First-principles data

At the PBEsol level, tetragonal ordered Mg0.3Zn0.7Te in P-4m2 shows a density of 5.09 g/cm³.
According to r2SCAN, orthorhombic Cl3CuK in Pnma has a largest atomic moment of 0.47 μB, a magnetisation of 0.00 T and a lead of parallel spins over the best other order of -62 meV per magnetic atom.
According to PBE, tetragonal CrPt2Rh in P4/mmm has a formation energy of -0.22 eV per atom.
According to r²SCANh, double perovskite Ba2MoO6Zn has a net magnetic moment of 0.00 μB per atom.
At the r²SCAN+rVV10 level, orthorhombic Cu2O4S in Fddd shows a density of 4.36 g/cm³, an energy above competing phases of 86 meV/atom and a cohesive energy of 4.25 eV/atom. Experiment gives it a density of 3.605 g/cm³.
At the r2SCAN level, orthorhombic CuO2Pd in Pmmm shows a density of 7.19 g/cm³, an energy above competing phases of 45 meV/atom, a cohesive energy of 4.08 eV/atom and a states at Fermi level of 0.28 per eV per atom.
At the r2SCAN level, Al2VS4 in P3m1 shows a largest atomic moment of 2.33 μB, a magnetisation of 0.00 T, a size of the spin polarisation at Fermi level of 0.0 % and a lead of parallel spins over the best other order of -134 meV per magnetic atom.
According to r2SCAN, Cs2ZnSiO4 in Cm has a net magnetic moment of 0.00 μB per atom.